First-principles data

When the reaction Si-N + HCl → Si-Cl + H-N of one molecule with one Si-N bond in non-crystalline Si2N2O (lowest among the bonds of this kind examined) is calculated with r2SCAN on r2SCAN+rVV10 geometries (remark: barely checked against measurements; a learned potential made the glass; probably about 0.2 eV too low, to judge by coupled cluster on molecules; the molecule may have easier ways to react; the attacked bond doesn't fully break), the energy of the transition state with respect to the separated reactants (free molecule and glass) is 0.75 eV.